Computed values

tetragonal Ta₄N₃ in I4/mmm, carbon trapped by the nitrogen vacancy, energetically most favorable N site, C adjacent to 6 Ta
functional: r2SCAN+rVV10 on rescaled r2SCAN geometries
remark: not checked against measurements
interstitial C–vacancy binding energy without zero-point correction (positive = attractive): 0.63 eV
energy released when the vacancy captures an interstitial C atom (positive if exothermic, with r²SCAN zero-point correction): 0.61 eV